Calculated properties

Within RPBE ΔSCF on r2SCAN+rVV10 geometries, a surface Co atom (bonded to 9 Co, and to F of the adsorbate; 0.1 Å above the adsorbate-free surface's top heavy atom; one of 6 alike) beside intact adsorbed WF6 on bare Co(0001) (coverage 1.19 per nm²) (remark: its lab check passed, but had no case like this; partly dissociated, with a bond stretched by over 18%; about the mean of a spin-split line) is found to have a Co 2p3/2 BE shift from the substrate signal of -0.16 eV.